DFT results

[r²SCAN] As_Si substitutional defect at the coincidence-site interface of tetragonal-phase MoSi₂(110) and N-terminated TiN(111), Γ = 1/0.71 atoms/nm², 4:9 interface supercell, twisted by 0.1°, TiN lattice strained 0.9% and 0.6% (remark: not checked against measurements; an idealized interface, with no sites tried inside the TiN; the fracture surfaces are metastable): free-surface segregation energy (substitutional, bulk MoSi₂ reference, solute on the MoSi₂ fracture face, negative = binding) = -2.09 eV